Computed values

## L12 Pd3Pb
WC results
density of states within about 0.2 eV of the Fermi level: 0.339 states/eV per atom
mean Fermi velocity: 2.111 10⁵ m/s

## cubic MnRhCoAl (space group F-43m)
LDA+SOC results
density of states within about 0.2 eV of the Fermi level: 0.530 states/eV per atom
largest spin moment on one atom: 2.932 μB
largest orbital moment on one atom, in size: 0.027 μB